Calculated properties

We ran hybrid DFT (HSE06) on a neutral palladium vacancy (4-fold site) in PdAgO2 [No. 10] (supercell size: 24 atoms) and found that its calculated widest gap near the Fermi level is 1.045 eV and its calculated gap between filled and empty levels is 0.033 eV.
When calcium-site scandium (15-fold site) in Ca3Cu8Ga3 [No. 2] (substitution level 1/6) is calculated with DFT (r2SCAN), the substitution energy is -0.59 eV.
We ran HSE03 on pyrite-type PbO2 [Pa-3] and found that its calculated gap between filled and empty levels is 0.000 eV.
We ran SevenNet-0 (machine-learned potential) on CaCuO2 [No. 65] and found that its elastic constant C44 is 31.00 GPa, its Poisson's ratio (Hill average) is 0.282, its longitudinal speed of sound in a polycrystal is 6.388 km/s, its transverse speed of sound in a polycrystal is 3.519 km/s and its elastic Debye temperature is 509.9 K.
When tantalum-site zirconium in TaNbNi2Al4 [No. 8] (substitution level 1/4) is calculated with hybrid DFT (HSE06), the substitution energy is -1.29 eV.
We ran DFT (PBEsol) on chlorine-site oxygen (next to 1 Mg and 2 Mn) in a sheet of Mg2MnCl6 (substitution level 1/18) and found that its electron affinity is 5.53 eV.
We ran DFT (PBEsol) on a neutral K vacancy in KCuH2 [C2/m] (32-atom cell, from the pure elements) and found that its formation energy is 1.71 eV.
We ran r²SCAN+rVV10 on HMnCl3 [No. 2] (remark: not the ground state) and found that its volume is 20.5 Å³ per atom.
We ran DFT (PBEsol) on Cd3Zn2Se5 [No. 8] and found that its bulk modulus is 56 GPa.
When MoAlO4 [No. 65] is calculated with DFT (r2SCAN), the lattice constant a is 6.324 Å, the lattice constant b is 6.609 Å, the lattice constant c is 2.830 Å, the density is 5.248 g/cm³, the mean distance to the nearest neighbour is 1.893 Å and the mean distance from Mo to its 6 nearest neighbours is 1.969 Å.
When Pd substituting for Ni (11-fold site) in YNi2Zn [Pmma] (12.5% Pd) is calculated with hybrid DFT (HSE06), the density of states within about 0.4 eV of the Fermi level is 0.478 states/eV per atom.
We ran PBEsol+SOC on an isolated sheet of HfZrVS6 [No. 146] (1 monolayer) and found that its density of states within about 0.2 eV of the Fermi level is 0.565 states/eV per atom, its largest spin moment on one atom is 1.028 μB and its largest orbital moment on one atom, in size is 0.020 μB.
We ran WC on CoCu2Al2 [No. 139] and found that its net magnetic moment is 0.29 μB per atom.
When nickel-site gold in CoNiCuAl3 [No. 99] (substitution level 1/4) is calculated with DFT (r2SCAN), the lattice constant a is 2.908 Å, the lattice constant c is 8.779 Å, the mean distance from the doped site to its 8 nearest neighbours is 2.606 Å and the change in volume per atom is 3.158 %.
We ran DFT (r2SCAN) on InMnF3(100) surface [No. 40] (6.1 Å thick film) (remark: not the ground state) and found that its largest spin moment on one atom is 4.305 μB.
We ran r²SCAN+SOC on copper-site cadmium (6-fold site) in BaCu4P2 [No. 166] (substitution level 1/16) and found that its density of states within about 0.4 eV of the Fermi level is 0.222 states/eV per atom.